Compound & Space group & Case & Method & Remark & Result \\
\hline
NH$_{2}$/NH-terminated β-Si$_{3}$N$_{4}$(0001) (6.0 and 6.0 nm⁻², respectively) & - & reaction N-H* + TiF4 → N-TiF3* + HF (first ligand exchange), in-plane supercell area of 1.50 nm² & transition-state theory on r2SCAN+rVV10 & this method missed its lab check on barriers; the products lie above the transition state & log10 reaction rate (s⁻¹ per free site, from the gas, 1 Torr, 300 °C) 0.2; log10 reaction rate (s⁻¹ per free site, from the gas, 1 Torr, 400 °C) 0.4; log10(k/s⁻¹) from the adsorbed state at 100 °C -4.6; log10(k/s⁻¹) from the adsorbed state at 200 °C -0.8; log10(k/s⁻¹) from the adsorbed state at 300 °C 1.7; log10(k/s⁻¹) from the adsorbed state at 400 °C 3.4 \\
the reaction NbBr5* → NbBr4* + Br* on Si-terminated NbSi2(10-12) precovered with 7.8 Cl per nm² & - & 1.53 nm² cell & rev-vdW-DF2 & this method missed its lab check on clean surfaces' barriers; the surface itself rearranges; an adsorbed state may be short-lived; the layer has a lower arrangement that the search missed; the layer rearranges into a higher form than its reference, and a lower one may exist & forward activation barrier from the adsorbed reactant 0.60 eV \\
amorphous gallium zinc oxide with an atomic Ga:Zn ratio of 1:2 & - & O atom (neighbours Ga at 1.86 Å (which has 4 O), Ga at 1.91 Å (4 O), Zn at 2.05 Å (4 O), Zn at 2.05 Å (4 O); 3.43 Å from the defect) at an O vacancy (charge +2; the missing O was bonded to 1 Ga and 2 Zn; nearest metals Zn at 2.5 Å, Zn at 2.5 Å, Ga at 2.9 Å, Ga at 3.1 Å and Ga at 3.4 Å), 1 eV broadening, energies calibrated against the measured ZnO peak & r2SCAN with half a core hole & such values missed their lab check; a learned potential made the glass; includes a lasting rearrangement of the glass & leading-edge position of the O K-edge XAS at σ$_{abs}$ = 0.25 Mb 532.89 eV; normalized first moment of the O K-edge XAS spectrum over 528–548 eV 539.54 eV; O K-edge XAS peak position (1st of 2 peaks) 535.6 eV; O K-edge absorption peak energy (2nd of 2 peaks) 538.2 eV \\
Ni1 Si1 & Pnma, no. 62 & free-standing (100) slab, 1.28 nm thick,, 20 atomic planes, both sides ending in Si 0.87 Å above the adjacent Ni plane as cut, ordered F overlayer adsorbed on the upper side at 5.4 atoms nm⁻², current in the [010] direction at 300 K & PBEsol on rescaled r2SCAN geometries & not checked against measurements & conductance per unit width in the ballistic limit (Fermi energy shifted by -0.2 eV) 9.41 G₀/nm; conductance per unit width in the ballistic limit (Fermi energy shifted by -0.1 eV) 9.37 G₀/nm; conductance per unit width in the ballistic limit (Fermi energy shifted by +0.1 eV) 8.31 G₀/nm; conductance per unit width in the ballistic limit (Fermi energy shifted by +0.2 eV) 8.63 G₀/nm \\
amorphous gallium zinc oxide with an atomic Ga:Zn ratio of 2:1 & - & Ga atom (bonded to 4 O; 3.70 Å from the defect) at an O vacancy with one H 2.3 Å away (charge -1; as H on metal; the missing O was bonded to 2 Ga and 1 Zn; the metals nearest to the vacant site are Zn at 1.2 Å, Ga at 1.7 Å, Ga at 2.5 Å, Ga at 3.0 Å and Ga at 3.1 Å) & DFT-r2SCAN & not checked against measurements; a learned potential made the glass; metals trap two of the electrons; without the cell's charged background, about 0.2 eV higher per unit of positive charge; with the core hole its sign may differ & initial-state contribution to the Ga 1s binding energy shift from the average over Ga atoms in the defect-free film 0.11 eV; initial-state gallium 1s core-electron binding energy minus that of the same atom without the defect -0.02 eV \\
wurtzite GaN & - & complex formed by cadmium at the gallium position and indium at the gallium position (Cd$_{\mathrm{Ga}}$–In$_{\mathrm{Ga}}$), charge +1, spin 1, about C1 symmetry, nucleus: N with 3 Ga at 1.94 to 1.96 Å and 1 Cd at 2.19 Å, with the most spin & DD-PBE0 on HSE06 geometries & - & ¹⁴N isotropic hyperfine coupling constant 6.47 MHz; dipolar hyperfine coupling T of ¹⁴N (A∥ = A$_{iso}$ + 2T) 8.82 MHz; C$_{Q}$(¹⁴N) 2.17 MHz; local spin population from Voronoi analysis 0.390 electrons \\
gaseous Mg(vinyl)2 & - & name: divinylmagnesium & binary-encounter-Bethe (BEB) theory on G0W0 levels//ωB97X-D3(BJ) & this method missed its lab check & peak value of the total electron ionisation cross-section Q$_{ion}$ 14.0 Å² \\
amorphous gallium zinc oxide with an atomic Ga:Zn ratio of 1:1 & - & Zn atom (bonded to 4 O; 2.51 Å from the defect) at an O vacancy (charge +2; the missing O was bonded to 2 Ga and 1 Zn; nearest metals Ga at 1.8 Å, Zn at 2.5 Å, Ga at 2.6 Å, Ga at 2.7 Å and Ga at 3.4 Å) & DFT-r2SCAN & such values missed their lab check; a learned potential made the glass; includes a lasting rearrangement of the glass & ⁶⁷Zn NMR quadrupolar coupling parameter C_Q -23.4 MHz; EFG tensor asymmetry 0.80 \\
the reaction Mo(C6H6)2(g) + Si2H6(g) → MoSi2(s) + C6H6(g) + 3 C2H2(g) + 3 H2(g) & - & - & ωB97M-V with measured sublimation enthalpies and rev-vdW-DF2's formation energy of the solid & this method missed its lab check & Δ$_{r}$H(298 K) 2.45 eV \\
monoclinic ZrO$_{2}$ & - & complex formed by aluminum at the zirconium position and a hydrogen interstitial (Al$_{\mathrm{Zr}}$–H$_{\mathrm{i}}$), charge +1, spin 1/2, about C1 symmetry, nucleus: Al with 6 O at 1.88 to 2.17 Å, part of the defect, 2.95 Å from the atom with the most spin & PBEsol on HSE06 geometries & a lower, rearranged state exists; the isotropic part lacks core polarization & isotropic hyperfine parameter a for ²⁷Al -0.03 MHz; b(²⁷Al) = (A$_{∥}$ − A$_{iso}$)/2 0.42 MHz \\
baddeleyite-type HfO$_{2}$ & - & complex formed by sulfur at the oxygen position and sulfur at the oxygen position (S$_{\mathrm{O}}$–S$_{\mathrm{O}}$), charge +1, spin 1/2, on the O site with 3 Hf at a mean 2.08 Å and the O site with 3 Hf at a mean 2.08 Å, about C1 symmetry, nucleus: Hf with 6 O at 2.04 to 2.25 Å and 1 S at 2.55 Å, 5.09 Å from the atom with the most spin & DD-PBE0 on HSE06 geometries & this charge is never the stable one; the isotropic part lacks core polarization & isotropic hyperfine coupling constant of ¹⁷⁷Hf 89.3 MHz; ¹⁷⁷Hf anisotropic hyperfine parameter b (A∥ = a + 2b) 9.81 MHz \\
the reaction chd* → cyclo[CH2CHCHCHCHCH]* + H* on Rh(111) precovered with 7.9 CO per nm² & - & 1.01 nm² cell, chd: 1,3-cyclohexadiene & RPBE//rev-vdW-DF2 & the reactant is unbound in this method, so this means little & forward activation barrier from the adsorbed reactant 0.37 eV \\